| crystal | space group | functional | remark | magnetization M [μB/atom] |
|---|---|---|---|---|
| SrMnTeO6 | P312 | r²SCAN+rVV10 | - | 0.00 |
| CsRbLi2Si4 | Imma | r²SCAN | - | 0.00 |
| Cs3Cr2H3F6 | P3m1 | r²SCAN+rVV10 | - | 0.00 |
| Ag₂FeGeSe₄ | Pc, no. 7 | r²SCAN | - | 0.00 |
| Sr₂Br₃ (strontium bromide) | R3, no. 146 | HSEsol | - | 0.00 |
| LiLaCu₂P₂ (lithium lanthanum copper phosphide) | P3̄m1, no. 164 | r²SCAN | - | 0.00 |
| Ba₂MgFeO₆ (barium magnesium iron oxide) | Fm3̄m, no. 225 | r²SCAN | - | 0.20 |
| Ba2CrTaO6 | Fm-3m | r²SCAN+U | - | 0.00 |
| TlHgF3 | R3m | r²SCAN | - | 0.00 |
| LuAuS₂ (lutetium gold sulfide) | P2₁/c, no. 14 | r²SCAN | - | 0.00 |
| Cu₂SiTe₃ | Imm2, no. 44 | r²SCAN+rVV10 | - | 0.00 |
| Cs₂ThCl₆ (cesium thorium chloride) | Fm3̄m, no. 225 | r²SCAN | - | 0.00 |
| CaAl2O4 | Cmcm | r²SCAN | - | 0.00 |
| AgInCr₄Se₈ (silver indium chromium selenide) | F4̄3m, no. 216 | r²SCAN | - | 0.86 |
| CaBiO₂Cl | P4mm, no. 99 | r²SCAN+rVV10 | - | 0.00 |
| Cs₃SnF₅ (cesium tin fluoride) | Pm, no. 6 | r²SCAN | - | 0.00 |
| LiDy3C | Pm-3m | r²SCAN+rVV10 | 4f moments left out | 0.00 |
| Co2Al3 | P-3m1 | r²SCAN | - | 0.20 |
| Rb4MnSeCl4 | P3m1 | r²SCAN+rVV10 | - | 0.00 |
| Ba₄Ti₂O₇ (barium titanium oxide) | C2/m, no. 12 | r²SCAN | the magnetic order is undecided | 0.01 |
| Cs₇Rb(PF₆)₈ | R3̄, no. 148 | r²SCAN0 | - | 0.00 |
| teepleite (Na₂[B(OH)₄]Cl) | - | r²SCAN+rVV10 | - | 0.00 |
| Zn₂GaHf₂N₅ (zinc gallium hafnium nitride) | R3m, no. 160 | r²SCAN | - | 0.00 |
| intermetallic Dy₂PtAu₃In₂ | P4̄m2, no. 115 | PBE | 4f moments left out | 0.00 |
| Y4FeGa12 | Im-3m | r²SCAN | - | 0.11 |
| intermetallic Ca₄La₂Au₂Cd | Immm, no. 71 | r²SCAN | - | 0.00 |
| UHfTa₂C₄ (uranium hafnium tantalum carbide) | R3̄m, no. 166 | r²SCAN | the magnetic order is undecided | 0.00 |
| NaSbTeSe | Cm, no. 8 | HSE06+D3 | - | 0.00 |
| silver iodate | Pna2₁, no. 33 | PBEsol | - | 0.00 |
| ordered Rb₀.₅K₀.₅I | R3̄m, no. 166 | r²SCAN+rVV10 | - | 0.00 |
| Sc₂Rh₆B (scandium rhodium boride) | Fm3̄m, no. 225 | PBE | - | 0.00 |
| Li2CuGaP2 | I-42d | r²SCAN+rVV10 | - | 0.00 |